LDA gives TiMo2Si2C5 [R3m] an E_form of 0.10 eV atom⁻¹.

r²SCAN+D3(BJ)-ATM gives RbCdBiF6 [P312] (remark: doubtful: it includes the strain energy of another functional's geometry) an E_form of -2.60 eV atom⁻¹.